Simulation summary

DFT (PBEsol) predicts that Zr2WTa3 [R-3m] has a frequency of the lowest Γ-point optical mode (negative values denote imaginary frequencies) of 91.97 cm⁻¹, a phonon-limited basal-plane resistivity at 300 K of 50.41 micro-ohm cm, a c-axis electron-phonon resistivity at 300 K of 45.79 micro-ohm cm, an electron-phonon coupling constant λ of 0.764 and an average distance an electron travels between collisions at 300 K of 1.976 nm.